Relaxed structures from a DFT study of O on Sb's site at the Sb core of the 30° Shockley partial in AlSb (F-43m)

They can include metastable forms and reference structures, such as a clean host or a free molecule. Learned potentials proposed many of the starting structures, and made any amorphous part.

The defect in the dipole's cell (Al288OSb287, charge -2, net moment 1 μB), relaxed in r2SCAN:
576
Lattice="23.3494 -21.4254 1.0394 22.1577 21.4254 -0.9375 0 0 17.4789" pbc="T T T"
Sb 13.615 10.227 -0.4
Al 16.153 11.117 -0.263
Al 31.302 11.194 -0.339
Sb 18.717 6.667 -0.214
Sb 26.314 6.682 -0.18
Al 21.248 7.557 -0.179
Al 28.827 7.582 -0.241
Sb 21.233 10.233 -0.191
Sb 28.803 10.257 -0.243
Al 23.76 11.131 -0.187
Sb 16.188 13.802 -0.233
Al 18.727 14.692 -0.154
Al 26.297 14.714 -0.185
Al 26.381 4.007 -0.121
Sb 23.776 13.805 -0.146
Sb 18.798 17.37 -0.058
Sb 26.343 17.379 -0.098
Al 23.992 0.436 0.034
Al 21.34 18.28 -0.032
Sb 13.957 -0.496 0.076
Al 14.125 -3.148 0.291
Al 29.272 -3.119 0.253
Sb 31.916 -7.573 0.424
Al 11.662 -6.688 0.442
Sb 11.639 -4.037 0.402
Sb 34.467 -3.915 0.417
Al 34.447 -6.622 0.526
Sb 9.152 -7.574 0.636
Al 6.69 -3.089 0.772
Al 37.029 -3.069 0.914
Sb 6.661 -0.433 1.082
Al 4.232 0.484 1.06
Sb 44.903 -0.464 1.174
Al 42.405 0.441 1.238
Sb 4.618 3.138 1.343
Sb 37.193 -0.407 1.372
Al 7.215 3.957 1.427
Sb 7.246 6.654 1.517
Al 37.578 4.085 1.616
Sb 37.619 6.748 1.651
Al 9.798 7.512 1.697
Sb 12.427 3.05 1.842
Sb 35.07 3.263 1.809
Al 32.586 7.645 1.8
Sb 32.568 10.307 1.82
Al 12.346 11.154 1.76
Sb 10.201 -0.542 1.861
Sb 14.906 6.664 1.87
Sb 30.094 6.694 1.935
Sb 17.432 10.237 1.936
Al 14.941 3.98 1.956
Al 30.156 4.016 2.001
Sb 22.521 6.669 2.014
Al 17.437 7.556 1.959
Al 25.042 7.562 2.005
Sb 25.017 10.235 1.996
Al 19.965 11.126 1.992
Al 27.536 11.135 1.951
Sb 19.988 13.804 2.033
Sb 27.534 13.802 1.987
Al 22.519 14.701 2.049
Sb 32.741 -0.452 2.119
Sb 20.058 3.108 2.059
Sb 27.651 3.113 2.066
Al 22.582 3.994 2.076
Sb 22.576 17.377 2.145
Al 25.106 18.29 2.112
Sb 17.672 -0.453 2.237
Sb 25.299 -0.459 2.213
Al 12.626 0.387 2.215
Al 20.188 0.437 2.216
Al 27.809 0.439 2.178
Sb 20.403 -18.303 2.399
Al 22.927 -17.399 2.367
Sb 22.998 -14.721 2.446
Al 22.993 -6.69 2.444
Sb 22.93 -4.016 2.364
Al 17.863 -3.121 2.383
Al 25.451 -3.13 2.375
Al 17.975 -13.804 2.503
Al 25.53 -13.833 2.46
Sb 25.553 -11.153 2.486
Sb 17.98 -11.135 2.523
Al 20.498 -10.25 2.48
Al 28.089 -10.274 2.536
Sb 20.474 -7.577 2.453
Sb 28.078 -7.592 2.501
Al 15.417 -6.694 2.53
Sb 15.373 -4.03 2.477
Sb 30.568 -4.016 2.479
Al 33.094 -3.078 2.533
Al 12.924 -10.223 2.644
Sb 12.896 -7.551 2.644
Al 30.611 -6.696 2.583
Al 10.358 -3.092 2.563
Al 35.055 0.723 2.619
Sb 33.172 -11.206 2.692
Sb 35.72 -7.568 2.742
Al 7.887 -6.717 2.843
Sb 7.897 -4.066 2.91
Al 38.269 -6.709 2.981
Sb 38.328 -4.027 3.074
Al 40.893 -3.148 3.175
Al 8.136 0.431 3.182
Sb 3.062 -0.455 3.264
Al 0.577 0.45 3.323
Sb 41.151 -0.477 3.406
Al 38.655 0.399 3.508
Sb 8.477 3.078 3.643
Sb 38.801 3.102 3.75
Al 36.361 7.635 3.847
Sb 11.072 6.601 3.925
Al 11.059 3.891 3.953
Al 33.866 4.19 4.002
Sb 33.826 6.83 3.99
Al 13.604 7.539 4.03
Sb 13.614 10.239 3.974
Al 31.311 11.158 4.033
Al 28.83 7.578 4.126
Sb 28.799 10.249 4.125
Al 16.153 11.129 4.11
Sb 16.179 13.815 4.142
Sb 16.248 3.101 4.175
Sb 31.423 3.114 4.173
Al 18.777 3.991 4.232
Al 26.379 4 4.245
Sb 18.721 6.668 4.159
Sb 26.316 6.675 4.187
Al 21.249 7.556 4.194
Sb 21.232 10.233 4.18
Al 23.758 11.128 4.185
Sb 23.772 13.804 4.225
Al 18.721 14.696 4.221
Al 26.294 14.704 4.19
Al 31.519 0.416 4.327
Sb 23.867 3.107 4.269
Sb 18.779 17.373 4.325
Sb 26.339 17.38 4.278
Al 21.319 18.278 4.345
Sb 21.513 -0.456 4.389
Sb 29.02 -0.461 4.408
Al 16.367 0.43 4.411
Al 24.021 0.435 4.382
Al 21.657 -3.126 4.538
Sb 13.839 -0.471 4.496
Sb 24.165 -18.294 4.551
Al 19.148 -17.404 4.599
Al 26.708 -17.392 4.566
Al 21.738 -13.829 4.637
Sb 24.265 -7.585 4.637
Al 19.208 -6.691 4.636
Sb 19.15 -4.019 4.561
Sb 26.735 -4.027 4.583
Al 14.077 -3.133 4.643
Al 29.259 -3.125 4.628
Sb 19.218 -14.724 4.67
Sb 26.786 -14.713 4.655
Al 29.333 -13.841 4.724
Sb 21.757 -11.151 4.662
Sb 29.365 -11.153 4.739
Al 16.721 -10.253 4.717
Al 24.282 -10.262 4.666
Sb 16.698 -7.588 4.695
Al 26.794 -6.703 4.671
Sb 14.204 -11.131 4.795
Sb 31.922 -7.568 4.792
Al 11.622 -6.648 4.84
Sb 11.557 -3.959 4.815
Sb 34.487 -3.911 4.782
Al 31.908 -10.268 4.851
Al 34.456 -6.621 4.892
Sb 9.136 -7.605 5.008
Al 6.708 -3.151 5.143
Al 35.114 0.723 5.235
Al 37.071 -3.101 5.263
Sb 6.901 -0.475 5.368
Al 4.404 0.455 5.424
Sb 44.811 -0.465 5.587
Sb 37.428 -0.472 5.72
Al 42.318 0.444 5.653
Sb 4.628 3.131 5.707
Al 7.189 4.009 5.795
Sb 7.244 6.69 5.886
Al 37.603 4.089 5.952
Sb 37.625 6.752 6.011
Sb 35.112 3.243 6.132
Al 9.798 7.536 6.074
Al 12.347 11.165 6.134
Sb 12.39 3.037 6.224
Sb 14.896 6.653 6.244
Al 32.578 7.639 6.205
Sb 32.566 10.295 6.209
Al 14.933 3.964 6.329
Al 30.143 4.014 6.34
Sb 30.086 6.69 6.306
Al 17.433 7.549 6.329
Sb 17.428 10.231 6.304
Al 27.533 11.119 6.323
Sb 20.077 3.11 6.431
Sb 27.639 3.109 6.437
Al 22.596 3.996 6.447
Sb 22.527 6.67 6.384
Al 25.047 7.558 6.373
Sb 25.015 10.23 6.366
Al 19.962 11.12 6.363
Sb 19.986 13.798 6.401
Sb 27.522 13.787 6.365
Al 22.516 14.696 6.42
Sb 32.958 -0.391 6.472
Sb 22.572 17.372 6.51
Al 25.098 18.286 6.484
Sb 17.75 -0.461 6.557
Sb 25.265 -0.465 6.597
Al 20.247 0.439 6.558
Al 27.764 0.435 6.576
Al 22.91 -17.395 6.743
Sb 22.931 -4.021 6.736
Al 17.875 -3.131 6.732
Al 25.449 -3.135 6.748
Sb 20.382 -18.299 6.776
Sb 22.99 -14.717 6.82
Al 25.521 -13.822 6.837
Sb 20.475 -7.581 6.824
Al 22.994 -6.695 6.815
Sb 15.379 -4.044 6.798
Sb 30.593 -3.994 6.844
Al 12.644 0.404 6.752
Al 17.982 -13.808 6.869
Sb 17.984 -11.141 6.893
Sb 25.553 -11.143 6.858
Al 20.5 -10.253 6.851
Al 28.089 -10.261 6.912
Sb 28.087 -7.578 6.873
Al 15.427 -6.712 6.88
Al 33.124 -3.043 6.89
Al 12.935 -10.276 6.991
Sb 12.921 -7.619 6.965
Al 30.624 -6.68 6.951
Sb 33.171 -11.189 7.066
Sb 35.716 -7.559 7.118
Al 10.378 -3.264 7.141
Al 7.878 -6.755 7.22
Sb 7.869 -4.1 7.315
Al 38.264 -6.701 7.365
Sb 38.311 -4.018 7.473
Al 40.873 -3.136 7.561
Sb 3.103 -0.455 7.58
Al 0.614 0.453 7.65
Al 7.98 0.475 7.639
Sb 10.36 -0.659 7.801
Sb 41.054 -0.458 7.838
Al 38.55 0.476 7.971
Sb 8.456 3.108 8
Sb 38.781 3.154 8.136
Al 36.362 7.62 8.218
Al 11.057 3.903 8.345
Al 33.863 4.065 8.349
Sb 11.066 6.609 8.299
Sb 13.614 10.239 8.344
Sb 33.849 6.737 8.355
Al 13.602 7.54 8.404
Al 31.298 11.151 8.408
Sb 16.27 3.102 8.54
Sb 31.386 3.138 8.534
Sb 18.727 6.677 8.528
Al 28.823 7.563 8.502
Sb 28.793 10.234 8.499
Al 16.155 11.123 8.48
Sb 16.189 13.807 8.51
Al 31.601 0.473 8.615
Sb 23.866 3.105 8.646
Al 18.791 4.002 8.597
Al 26.379 3.999 8.62
Sb 26.308 6.672 8.561
Al 21.255 7.56 8.564
Sb 21.232 10.235 8.551
Al 23.758 11.126 8.557
Sb 23.764 13.8 8.599
Al 18.73 14.695 8.59
Al 26.285 14.696 8.566
Sb 29.092 -0.451 8.742
Sb 18.798 17.372 8.686
Sb 26.31 17.367 8.654
Al 21.341 18.28 8.719
Sb 14.11 -0.503 8.816
Sb 21.493 -0.457 8.777
Al 16.563 0.441 8.755
Al 23.999 0.432 8.768
Sb 24.169 -18.293 8.914
Al 26.71 -17.395 8.935
Sb 19.147 -4.023 8.924
Al 21.653 -3.128 8.906
Al 19.146 -17.397 8.983
Sb 19.214 -14.718 9.048
Sb 26.786 -14.716 9.02
Al 21.737 -13.827 9.015
Sb 21.758 -11.148 9.036
Al 24.284 -10.26 9.042
Sb 24.269 -7.582 9.01
Al 19.203 -6.696 9.006
Al 26.799 -6.699 9.044
Sb 26.743 -4.021 8.954
Al 14.149 -3.182 8.999
Al 29.271 -3.12 8.992
Al 29.33 -13.84 9.105
Sb 29.363 -11.153 9.114
Al 16.714 -10.265 9.084
Sb 16.692 -7.598 9.059
Sb 14.193 -11.139 9.176
Al 31.906 -10.269 9.229
Sb 31.916 -7.569 9.167
Al 11.693 -6.859 9.207
Sb 11.714 -4.234 9.189
Sb 34.467 -3.913 9.159
Al 34.448 -6.621 9.269
Sb 9.143 -7.624 9.381
Al 6.662 -3.152 9.528
Al 37.029 -3.068 9.655
Sb 6.71 -0.469 9.763
Al 4.26 0.469 9.829
Sb 44.899 -0.465 9.942
Al 42.401 0.442 9.992
Sb 37.19 -0.406 10.113
Sb 4.61 3.132 10.082
Al 7.182 3.991 10.185
Sb 7.24 6.675 10.265
Al 37.576 4.087 10.358
Sb 37.616 6.75 10.393
Sb 35.068 3.263 10.55
Al 9.797 7.516 10.462
Al 32.584 7.636 10.546
Al 12.346 11.154 10.508
Sb 12.432 3.048 10.583
Sb 14.907 6.664 10.611
Sb 32.568 10.296 10.574
Al 14.955 3.981 10.692
Al 30.155 4.011 10.744
Sb 30.092 6.688 10.68
Al 17.44 7.557 10.7
Al 25.045 7.562 10.748
Sb 17.432 10.238 10.678
Sb 25.018 10.235 10.739
Al 19.966 11.127 10.736
Al 27.537 11.129 10.694
Sb 27.535 13.797 10.733
Sb 10.437 -0.68 10.751
Sb 20.067 3.109 10.808
Sb 27.65 3.111 10.809
Al 22.588 3.997 10.82
Sb 22.524 6.671 10.758
Sb 19.99 13.805 10.777
Al 22.522 14.702 10.799
Sb 32.737 -0.452 10.86
Al 27.807 0.437 10.919
Sb 22.582 17.377 10.894
Al 25.114 18.29 10.878
Sb 17.747 -0.464 10.99
Sb 25.296 -0.459 10.955
Al 12.835 0.41 10.951
Al 20.242 0.439 10.962
Sb 20.401 -18.301 11.144
Al 22.926 -17.399 11.119
Sb 22.93 -4.016 11.106
Al 17.896 -3.135 11.109
Al 25.451 -3.131 11.117
Sb 22.996 -14.721 11.192
Al 17.974 -13.805 11.246
Al 25.529 -13.835 11.214
Sb 25.552 -11.155 11.232
Al 20.496 -10.251 11.221
Sb 20.473 -7.578 11.195
Sb 28.077 -7.595 11.249
Al 22.993 -6.69 11.184
Sb 15.414 -4.064 11.174
Sb 30.565 -4.016 11.221
Sb 17.978 -11.136 11.266
Al 28.088 -10.278 11.294
Al 15.437 -6.727 11.255
Al 30.609 -6.696 11.327
Al 10.427 -3.298 11.32
Al 33.091 -3.078 11.274
Sb 33.17 -11.203 11.441
Al 12.941 -10.286 11.395
Sb 12.935 -7.632 11.411
Al 35.051 0.723 11.36
Sb 35.719 -7.568 11.486
Al 7.891 -6.735 11.586
Al 38.268 -6.71 11.725
Sb 7.905 -4.082 11.66
Sb 38.327 -4.028 11.816
Al 40.891 -3.149 11.919
Al 8.172 0.397 11.865
Sb 3.119 -0.461 12.039
Al 0.62 0.445 12.072
Sb 41.142 -0.478 12.152
Al 38.649 0.4 12.251
Sb 8.498 3.045 12.341
Sb 38.798 3.104 12.492
Al 36.365 7.627 12.6
Al 11.076 3.835 12.739
Al 33.866 4.189 12.745
Sb 11.074 6.561 12.671
Sb 33.827 6.828 12.736
Sb 13.611 10.22 12.717
Al 13.596 7.515 12.779
Al 31.311 11.177 12.782
Sb 16.239 3.091 12.919
Sb 31.423 3.113 12.916
Sb 18.719 6.666 12.9
Sb 26.32 6.681 12.93
Al 21.249 7.559 12.937
Al 28.833 7.586 12.87
Sb 21.237 10.236 12.922
Sb 28.804 10.259 12.87
Al 16.147 11.119 12.853
Al 23.765 11.136 12.93
Sb 16.176 13.807 12.884
Al 26.316 14.723 12.941
Sb 23.871 3.11 13.013
Al 18.769 3.991 12.975
Al 26.381 4.005 12.988
Sb 23.79 13.812 12.97
Al 18.718 14.691 12.964
Sb 26.388 17.394 13.025
Sb 29.016 -0.46 13.15
Al 16.433 0.427 13.144
Al 24.028 0.438 13.133
Al 31.516 0.415 13.069
Sb 18.779 17.368 13.066
Al 21.32 18.276 13.089
Sb 13.946 -0.508 13.211
Sb 21.524 -0.454 13.151
Sb 24.178 -18.298 13.296
Al 19.146 -17.402 13.344
Al 26.727 -17.41 13.332
Sb 19.151 -4.019 13.309
Sb 26.731 -4.026 13.327
Al 14.125 -3.17 13.324
Al 21.658 -3.125 13.282
Sb 19.214 -14.722 13.415
Sb 26.792 -14.729 13.402
Al 21.735 -13.827 13.382
Sb 21.753 -11.148 13.405
Al 24.279 -10.261 13.409
Sb 16.699 -7.584 13.445
Sb 24.261 -7.584 13.38
Al 19.209 -6.69 13.38
Al 26.791 -6.702 13.415
Al 29.256 -3.124 13.37
Al 29.344 -13.873 13.502
Sb 29.369 -11.177 13.492
Al 16.721 -10.25 13.463
Sb 31.919 -7.571 13.535
Sb 34.484 -3.913 13.523
Sb 14.21 -11.142 13.563
Al 31.905 -10.272 13.6
Al 11.648 -6.696 13.579
Al 34.453 -6.623 13.634
Sb 11.633 -4.032 13.557
Sb 9.143 -7.582 13.764
Al 6.756 -3.087 13.898
Al 37.067 -3.103 14.003
Al 35.111 0.722 13.976
Sb 7.142 -0.456 14.2
Al 4.583 0.41 14.169
Sb 44.819 -0.467 14.317
Al 42.325 0.445 14.388
Sb 37.422 -0.474 14.461
Sb 4.669 3.096 14.453
Al 7.256 3.881 14.591
Sb 7.273 6.597 14.642
Al 37.603 4.088 14.697
Sb 37.626 6.751 14.763
Al 9.804 7.511 14.818
Sb 35.112 3.241 14.873
Al 32.58 7.65 14.947
Al 12.344 11.155 14.873
Sb 12.296 2.772 14.977
Sb 14.857 6.563 14.982
Sb 30.089 6.696 15.048
Sb 17.413 10.197 15.043
Sb 32.569 10.308 14.953
Al 14.828 3.84 15.067
Al 30.145 4.019 15.081
Sb 22.537 6.683 15.124
Al 17.396 7.503 15.067
Al 25.059 7.584 15.113
Sb 25.046 10.264 15.106
Al 19.949 11.104 15.102
Al 27.567 11.186 15.064
Sb 19.984 13.785 15.139
Sb 27.605 13.87 15.104
Sb 32.956 -0.392 15.212
Sb 20.076 3.114 15.172
Sb 27.642 3.113 15.178
Al 22.596 4.006 15.187
Al 22.516 14.693 15.158
Sb 22.583 17.369 15.247
Al 25.114 18.288 15.22
Sb 17.736 -0.457 15.329
Sb 25.267 -0.462 15.347
Al 20.236 0.443 15.314
Al 27.766 0.438 15.32
Al 12.413 -0.03 15.377
Sb 20.387 -18.3 15.515
Al 22.917 -17.399 15.485
Sb 22.925 -4.018 15.483
Al 17.863 -3.129 15.478
Al 25.444 -3.132 15.491
O 11.089 -1.129 15.481
Sb 22.992 -14.72 15.559
Al 17.98 -13.801 15.613
Al 25.524 -13.827 15.578
Sb 17.98 -11.132 15.641
Sb 25.553 -11.147 15.597
Al 20.497 -10.248 15.594
Sb 20.47 -7.575 15.572
Sb 28.087 -7.583 15.612
Al 15.424 -6.687 15.625
Al 22.99 -6.691 15.558
Sb 15.364 -4.021 15.552
Sb 30.591 -3.994 15.584
Al 33.123 -3.044 15.63
Al 12.935 -10.255 15.749
Al 28.091 -10.267 15.654
Sb 12.92 -7.595 15.737
Al 30.622 -6.68 15.692
Al 10.615 -2.774 15.723
Sb 33.171 -11.208 15.804
Sb 35.714 -7.568 15.856
Al 7.962 -6.568 15.969
Sb 8.08 -3.871 16.046
Al 38.261 -6.706 16.104
Sb 38.309 -4.022 16.211
Al 40.871 -3.139 16.298
Sb 3.137 -0.455 16.275
Al 0.644 0.451 16.363
Sb 41.054 -0.461 16.569
Al 8.541 0.171 16.727
Al 38.551 0.474 16.707
Sb 8.53 2.948 16.802
Sb 38.784 3.15 16.875
Sb 11.08 6.578 17.027
Al 36.361 7.632 16.965
Al 11.06 3.864 17.071
Al 33.865 4.068 17.088
Sb 33.851 6.74 17.093
Al 13.601 7.525 17.134
Sb 16.24 3.093 17.275
Sb 31.389 3.14 17.273
Al 18.766 3.992 17.331
Al 31.604 0.475 17.356
Sb 23.868 3.11 17.384
Sb 21.481 -0.453 17.528
Sb 29.096 -0.45 17.483
Al 16.432 0.429 17.482
Sb 24.185 -18.296 17.649
Al 19.147 -17.397 17.72
Al 26.732 -17.406 17.665
Sb 24.269 -7.581 17.748
Sb 19.128 -4.013 17.678
Sb 26.744 -4.019 17.692
Al 21.64 -3.125 17.651
Sb 19.216 -14.718 17.786
Sb 26.795 -14.724 17.752
Al 29.347 -13.867 17.833
Al 21.737 -13.826 17.751
Sb 29.369 -11.173 17.845
Sb 21.759 -11.148 17.774
Al 24.284 -10.259 17.777
Al 16.709 -10.244 17.831
Sb 16.68 -7.574 17.812
Al 19.194 -6.685 17.752
Al 26.799 -6.697 17.779
Sb 14.19 -11.123 17.929
Al 31.906 -10.274 17.961
